Computed values

[SevenNet-0 (machine-learned potential)] hexagonal BaCF2MgO3 [No. 176]: isotropic shear modulus μ (Hill approximation) = 22.59 GPa, Young's modulus E in the Hill approximation = 59.48 GPa, C11 = 97.39 GPa, C12 = 62.33 GPa, C13 = 29.80 GPa, C33 = 69.14 GPa
[PBEsol] tetragonal BeN2Pb [No. 122]: isotropic shear modulus μ (Hill approximation) = 81.11 GPa, Young's modulus E in the Hill approximation = 204.8 GPa, C11 = 216.2 GPa, C12 = 114.7 GPa, C13 = 106.3 GPa